DFT results

[PBEsol ΔSCF on r2SCAN+rVV10 geometries] clean Ir(111) surface, surface Ir atom (bonded to 9 Ir, and to C of the adsorbate; 0.1 Å above the adsorbate-free surface's top heavy atom) beside intact adsorbed Ru(EtCp)2, areal coverage of 0.98 per square nanometer (remark: its lab check passed, but had no case like this; partly dissociated, with a bond stretched by over 18%; at best metastable, as a reacted form is lower): core-level Ir 4f7/2 binding energy (from the Fermi level, calibrated to one measured line) = 60.66 eV, core-level Ir 4f7/2 binding-energy shift (relative to the substrate's own line) = -0.15 eV